{"compound": "HfTiGe2", "space_group": "Pmmn", "method": "DFT-PBE", "electronic density of states near the Fermi level (within about 0.4 eV) [states/eV per atom]": 0.502}
{"compound": "K₃Re₂OBr₁₀", "space_group": "I4/mmm", "system": "uniaxial [001] strain of -3%, laterally clamped", "method": "DFT-PBEsol", "remark": "doubtful: the average over energy may be far from the value at the Fermi level itself, and can even change the other way", "electronic density of states near the Fermi level (within about 0.4 eV) [states/eV per atom]": 0.338, "electron spin polarization in an energy window around E_F [%]": -39.20}
{"compound": "MoVW₂Se₈", "space_group": "P2/m", "method": "DFT-PBEsol", "electronic density of states near the Fermi level (within about 0.4 eV) [states/eV per atom]": 0.455}
{"compound": "NbMnC", "space_group": "Pnc2", "method": "DFT-PBEsol", "electronic density of states near the Fermi level (within about 0.4 eV) [states/eV per atom]": 0.706, "electron spin polarization in an energy window around E_F [%]": 17.59, "highest spin moment of any atom [Bohr magnetons]": 1.460}
{"compound": "Pt₂NiAg₂Cu₇", "space_group": "Pmm2", "method": "r²SCAN+rVV10", "electronic density of states near the Fermi level (within about 0.4 eV) [states/eV per atom]": 0.445}
{"compound": "Gd2Co7-type La₂Ni₇", "system": "(0001) plane strained biaxially by +2%", "method": "DFT-PBE", "electronic density of states near the Fermi level (within about 0.4 eV) [states/eV per atom]": 0.966}
{"compound": "Ag₄Cu₅Sn₂Sb", "space_group": "Cm", "system": "(001)-plane biaxial strain: -4.5%, cell clamped out of plane", "method": "DFT-PBEsol", "electronic density of states near the Fermi level (within about 0.4 eV) [states/eV per atom]": 0.264, "strain energy [meV per atom]": 58.77, "average in-plane normal stress (+ tensile, − compressive) [GPa]": -14.62}
{"compound": "Mn₂PCl", "space_group": "P4mm", "method": "DFT-PBE", "remark": "doubtful", "electronic density of states near the Fermi level (within about 0.4 eV) [states/eV per atom]": 0.356}
{"compound": "Ir₂Ni₆TiSi₃", "space_group": "Pm", "method": "DFT (r2SCAN)", "electronic density of states near the Fermi level (within about 0.4 eV) [states/eV per atom]": 0.445}
{"compound": "PdNi₆Cu₂Sn₃", "space_group": "P3̄m1", "system": "P = 4.5 GPa", "method": "DFT-PBEsol", "electronic density of states near the Fermi level (within about 0.4 eV) [states/eV per atom]": 0.545}
{"compound": "HfZr₂WF₁₂", "space_group": "R3̄m", "system": "[11̄00] axis strained uniaxially by -1.5%", "method": "DFT (LDA)", "electronic density of states near the Fermi level (within about 0.4 eV) [states/eV per atom]": 0.514, "strain energy [meV per atom]": 0.394, "σ (uniaxial, tension positive) [GPa]": -0.458}
{"compound": "Al₃As₂Sb", "space_group": "P2/m", "method": "DFT-PBEsol", "electronic density of states near the Fermi level (within about 0.4 eV) [states/eV per atom]": 0.393}